Task: estimate the DFT-PBEsol result for MnB4 (space group Immm) (+4.5% shear strain between [001] and [100]).
Answer: magnetic moment per atom 0.1 μB/atom

Q: What does rMS-RPBEl give for Mg₂MnCl₆ (space group C2/m, no. 12) (spins ferromagnetic)?
A: The magnetic moment per atom is 0.6 μB/atom.

Task: estimate the DFT-r2SCAN result for HoY₂O₄I (space group P4/mmm, no. 123).
Answer: magnetic moment per atom 0.5 μB/atom

Task: estimate the DFT-PBEsol result for CaScMn₂Ge₂ (space group P3̄m1, no. 164) (spins 120° spiral).
Answer: magnetic moment per atom 0.0 μB/atom